| Compound | Space group | Case | Method | Remark | Result | measured |
|---|---|---|---|---|---|---|
| GaAl₂AsSb₂(112̄0) slab | P3m1 | film thickness 4.3 Å | LAK | - | electron affinity (EA) 3.53 eV | - |
| CuPt-ordered GaP₀.₅As₀.₅(112̄0) slab | R3m | film thickness 4.0 Å | HSE06@PBE | - | calculated lowest direct bandgap 2.608 eV | GaP0.5As0.5 (alloy, F-43m): smallest direct gap = 2.04 eV (polycrystal, 1e+17 carriers per cm³, 300 K, electroreflectance) |
| FeGa3 | P42/mnm | Mn substituting for Fe, 25% Mn | DFT (PBEsol) | - | M_tot per cell 1 μ_B; largest local magnetic moment (spin contribution) 0.831 μ_B | - |
| SnSi₂Ge₃ | P3m1 | substitutional phosphorus impurity at the germanium site (PGe) (next to 3 Si and 1 Sn), 16.7% P doping | DFT (LDA) | doubtful: the average over energy may be far from the value at the Fermi level itself, and can even change the other way | D(E) averaged from about 0.4 eV below to about 0.4 eV above EF 0.157 states/eV per atom | - |